DFT results

Formula	Symmetry	Case	Method	Remark	E_form [eV]
NbW4S8Se2	Cm	neutral W-on-Se antisite (site 1 of 2), 30-atom cell, from the pure elements	PET-OMAD-S (machine-learned potential)	doubtful: it includes the strain energy of another functional's geometry	5.73